Computed values

Calculations on monoclinic AuBS<sub>2</sub> in No. 15 with r²SCAN+rVV10 yield a mean Bader charge on gold atoms of 0.17 e, a mean Bader charge on boron atoms of 1.65 e and a mean Bader charge on sulfur atoms of -0.91 e.
With r2SCAN, we obtain for trigonal PaCrPdO<sub>6</sub> in No. 163 a mean Bader charge on palladium atoms of 1.38 e, a mean Bader charge on chromium atoms of 1.95 e, a mean Bader charge on protactinium atoms of 2.95 e and a mean Bader charge on oxygen atoms of -1.05 e.
Calculations on tetragonal SnHgCuAgSe<sub>4</sub> in No. 82 with r²SCAN+rVV10 yield a mean Bader charge on silver atoms of 0.31 e, a mean Bader charge on copper atoms of 0.44 e, a mean Bader charge on mercury atoms of 0.41 e, a mean Bader charge on tin atoms of 1.23 e and a mean Bader charge on selenium atoms of -0.60 e.
Calculations on Hf4Rh5Pt in C2/m with r2SCAN yield a mean Bader charge on hafnium atoms of 1.72 e, a mean Bader charge on rhodium atoms of -1.11 e and a mean Bader charge on platinum atoms of -1.36 e.
With r²SCAN+rVV10, we obtain for monoclinic Li<sub>3</sub>AtBr<sub>2</sub> in No. 9 a mean Bader charge on lithium atoms of 0.89 e, a mean Bader charge on astatine atoms of -0.85 e and a mean Bader charge on bromine atoms of -0.92 e.
With r2SCAN, we obtain for Mn3NiAs4 in P2/m a mean Bader charge on manganese atoms of 0.85 e, a mean Bader charge on nickel atoms of 0.19 e and a mean Bader charge on arsenic atoms of -0.69 e.
With r²SCAN+U, we obtain for monoclinic PdCuP<sub>2</sub>O<sub>7</sub> in No. 5 a mean Bader charge on copper atoms of 1.38 e, a mean Bader charge on palladium atoms of 1.06 e, a mean Bader charge on phosphorus atoms of 3.89 e and a mean Bader charge on oxygen atoms of -1.46 e.
With r2SCAN, we obtain for ScSe2 in C2/m a mean Bader charge on scandium atoms of 1.80 e and a mean Bader charge on selenium atoms of -0.90 e.
With r²SCAN+U, we obtain for Ni2AlO4 in Imma a mean Bader charge on nickel atoms of 1.37 e, a mean Bader charge on aluminum atoms of 2.59 e and a mean Bader charge on oxygen atoms of -1.33 e.
Calculations on rhombohedral Ba<sub>2</sub>NaKI<sub>6</sub> in No. 146 with r²SCAN+rVV10 yield a mean Bader charge on potassium atoms of 0.82 e, a mean Bader charge on sodium atoms of 0.87 e, a mean Bader charge on barium atoms of 1.53 e and a mean Bader charge on iodine atoms of -0.79 e.
Calculations on Ba2CrN3 in Cmce with r2SCAN yield a mean Bader charge on barium atoms of 1.40 e, a mean Bader charge on chromium atoms of 1.67 e and a mean Bader charge on nitrogen atoms of -1.49 e.
With r²SCAN+rVV10, we obtain for LaYTe2 in R3m a mean Bader charge on lanthanum atoms of 1.44 e, a mean Bader charge on yttrium atoms of 1.59 e and a mean Bader charge on tellurium atoms of -1.52 e.
Calculations on monoclinic Ca<sub>6</sub>O<sub>5</sub>F in No. 12 with r2SCAN yield a mean Bader charge on calcium atoms of 1.45 e, a mean Bader charge on oxygen atoms of -1.56 e and a mean Bader charge on fluorine atoms of -0.90 e.
With r²SCAN+rVV10, we obtain for monoclinic BiTeSe<sub>4</sub> in No. 10 a mean Bader charge on bismuth atoms of 1.09 e, a mean Bader charge on tellurium atoms of 0.87 e and a mean Bader charge on selenium atoms of -0.49 e.
With r2SCAN, we obtain for orthorhombic Ir<sub>2</sub>Lu<sub>3</sub>Ge<sub>3</sub> in No. 63 a mean Bader charge on lutetium atoms of 1.67 e, a mean Bader charge on iridium atoms of -1.63 e and a mean Bader charge on germanium atoms of -0.59 e.
Calculations on YNbAsO in P4/nmm with r2SCAN yield a mean Bader charge on yttrium atoms of 2.13 e, a mean Bader charge on niobium atoms of 0.72 e, a mean Bader charge on arsenic atoms of -1.43 e and a mean Bader charge on oxygen atoms of -1.42 e.
Calculations on IrNb4S8 in P63/mmc with r2SCAN yield a mean Bader charge on iridium atoms of 0.55 e, a mean Bader charge on niobium atoms of 1.56 e and a mean Bader charge on sulfur atoms of -0.85 e.
Calculations on Zr2PbC in P63/mmc with r2SCAN yield a mean Bader charge on zirconium atoms of 1.60 e, a mean Bader charge on lead atoms of -0.94 e and a mean Bader charge on carbon atoms of -2.25 e.
Calculations on Ba3SrPt3 in R-3 with r2SCAN yield a mean Bader charge on barium atoms of 1.13 e, a mean Bader charge on strontium atoms of 1.32 e and a mean Bader charge on platinum atoms of -1.57 e.
Calculations on cubic MoF<sub>3</sub> in No. 221 with r²SCAN+U yield a mean Bader charge on molybdenum atoms of 2.25 e and a mean Bader charge on fluorine atoms of -0.75 e.
With r2SCAN, we obtain for tetragonal Al<sub>3</sub>InPt<sub>4</sub>Ca<sub>2</sub> in No. 115 a mean Bader charge on calcium atoms of 1.47 e, a mean Bader charge on platinum atoms of -2.24 e, a mean Bader charge on indium atoms of 0.49 e and a mean Bader charge on aluminum atoms of 1.85 e.
With r²SCAN+rVV10, we obtain for rhombohedral UY<sub>3</sub>K<sub>4</sub>S<sub>8</sub> in No. 166 a mean Bader charge on potassium atoms of 0.80 e, a mean Bader charge on yttrium atoms of 2.03 e, a mean Bader charge on uranium atoms of 1.94 e and a mean Bader charge on sulfur atoms of -1.40 e.
Calculations on rhombohedral Bi<sub>4</sub>Ni<sub>5</sub>Mg<sub>4</sub> in No. 160 with r2SCAN yield a mean Bader charge on magnesium atoms of 1.58 e, a mean Bader charge on nickel atoms of -0.80 e and a mean Bader charge on bismuth atoms of -0.57 e.
Calculations on orthorhombic SnCu<sub>5</sub>Pd<sub>6</sub> in No. 65 with r2SCAN yield a mean Bader charge on palladium atoms of -0.33 e, a mean Bader charge on copper atoms of 0.23 e and a mean Bader charge on tin atoms of 0.87 e.
Calculations on tetragonal GaNiTe<sub>2</sub> in No. 122 with r²SCAN+rVV10 yield a mean Bader charge on nickel atoms of 0.06 e, a mean Bader charge on gallium atoms of 0.59 e and a mean Bader charge on tellurium atoms of -0.32 e.
With r2SCAN, we obtain for monoclinic Sc<sub>3</sub>PTe<sub>2</sub> in No. 12 a mean Bader charge on scandium atoms of 1.59 e, a mean Bader charge on phosphorus atoms of -2.07 e and a mean Bader charge on tellurium atoms of -1.35 e.
With r2SCAN, we obtain for orthorhombic In<sub>2</sub>La<sub>5</sub>Si<sub>2</sub> in No. 64 a mean Bader charge on lanthanum atoms of 1.20 e, a mean Bader charge on indium atoms of -1.39 e and a mean Bader charge on silicon atoms of -1.61 e.
Calculations on monoclinic Ga<sub>2</sub>Cu<sub>3</sub>Pt<sub>4</sub> in No. 12 with r2SCAN yield a mean Bader charge on platinum atoms of -0.65 e, a mean Bader charge on copper atoms of 0.29 e and a mean Bader charge on gallium atoms of 0.86 e.
Calculations on Cu2Au3Ga2 in C2/m with r2SCAN yield a mean Bader charge on copper atoms of 0.11 e, a mean Bader charge on gold atoms of -0.41 e and a mean Bader charge on gallium atoms of 0.51 e.
With r2SCAN, we obtain for tetragonal Pd<sub>5</sub>Sc<sub>4</sub>Y in No. 123 a mean Bader charge on yttrium atoms of 1.62 e, a mean Bader charge on scandium atoms of 1.60 e and a mean Bader charge on palladium atoms of -1.60 e.
With r2SCAN, we obtain for tetragonal InZn<sub>2</sub>Hf in No. 123 a mean Bader charge on hafnium atoms of 1.29 e, a mean Bader charge on zinc atoms of -0.44 e and a mean Bader charge on indium atoms of -0.41 e.
With r²SCAN+rVV10, we obtain for rhombohedral Ag<sub>3</sub>K<sub>2</sub>RbP<sub>2</sub> in No. 166 a mean Bader charge on rubidium atoms of 0.77 e, a mean Bader charge on potassium atoms of 0.76 e, a mean Bader charge on silver atoms of -0.10 e and a mean Bader charge on phosphorus atoms of -1.00 e.